Computed values

formula & space group & theory & ΔE$_{f}$ [eV/atom] \\
\hline
Rb2 Re3 Se6 & C2/c & r2SCAN meta-GGA & -0.80 \\
C3 Ga2 Ti4 & R-3m & DFT (PBEsol) & -0.77 \\
Ba2 Ni3 & P-3m1 & DFT (PBEsol) & -0.06 \\
PbTm2S4 & Pnma & r2SCAN meta-GGA & -1.92 \\